DFT results

PET-MAD-S 1.6 (machine-learned potential) run on Rh-Al compound Rh2Al5 (space group P6_3/mmc) finished: heat of formation = -0.8 eV per atom
DFT (r2SCAN) run on Pt-Cu compound PtCu4 (space group I4/m) finished: heat of formation = -0.1 eV per atom
mBEEF run on platinum nickel boride (PtNi2B) (space group Cmcm) finished: heat of formation = -0.2 eV per atom
WC run on K2RbTlCd2Si2S8 (space group P222) (remark: doubtful: it includes the strain energy of another functional's geometry) finished: heat of formation = -0.9 eV per atom
PBEsol+D3 run on Ga5AlAs2Sb4 (space group Pm) (remark: doubtful: it includes the strain energy of another functional's geometry) finished: heat of formation = -0.2 eV per atom
PET-OMat-S (machine-learned potential) run on Mg-La-Sc compound Mg3La4Sc (space group P4/mmm) finished: heat of formation = -0.1 eV per atom
DFT (r2SCAN) run on yttrium platinum gallium silicide (YPt2GaSi) (space group P4/nmm) finished: heat of formation = -1.2 eV per atom
MACE-MPA-0 (machine-learned potential) run on NaBa2Sr2Ta3O12 (space group Fmmm) finished: heat of formation = -3.0 eV per atom
r²SCAN+SOC run on Zr10AlSnSb4 (space group I422) finished: heat of formation = -0.8 eV per atom
PET-OMat-S (machine-learned potential) run on Ga2AlBAs4 (space group Cm) finished: heat of formation = -0.2 eV per atom
MS-PBEl run on barium lanthanum zinc silicide (BaLaZn2Si2) (space group P-3m1) (remark: doubtful: it includes the strain energy of another functional's geometry) finished: heat of formation = -0.5 eV per atom
DFT (PBEsol) run on Sc-Ir-Ni-Pt compound Sc2IrNi2Pt (space group C2/m) finished: heat of formation = -0.8 eV per atom